Calculated properties

- film of I4_1/amd TiO2(101) on P-31m SrSb2O6(10-11): r²SCAN+rVV10 ideal work of separation 1.89 J m⁻², shortest distance across the interface 1.94 Å, interface dipole potential 0.518 eV
- film of Fm-3m NaCl(110) on P6_3/mmc InGaO3(11-20), coincidence cell 2: r²SCAN+rVV10 ideal work of separation 0.815 J m⁻², shortest distance across the interface 2.23 Å, interface dipole potential -0.522 eV
- film of Fm-3m Cu(100) on Pmc2_1 AlGaN2(010) [wurtzite (10-10)]: r²SCAN+rVV10 (remark: this method failed a lab check: work of separation) ideal work of separation 2.18 J m⁻²
- film of P-3m1 SnS2(0001) on Fm-3m SnF3(111): r²SCAN+rVV10 ideal work of separation 0.156 J m⁻², shortest distance across the interface 3.22 Å, interface dipole potential -0.221 eV